First-principles data

hybrid DFT (HSE06) gives a S_N-Vac_Ga pair in wurtzite GaN (charge -1, spin 1/2, about C1 symmetry, nucleus: Ga with 4 N at 1.93 to 1.95 Å, 1.93 Å from the atom with the most spin) (remark: the isotropic part lacks core polarization) a ⁶⁹Ga principal hyperfine coupling constant (smallest in magnitude) of -102 MHz, an intermediate-magnitude principal value of the ⁶⁹Ga hyperfine tensor of -105 MHz and a gallium-69 hyperfine parameter along the principal axis of strongest coupling of -106 MHz.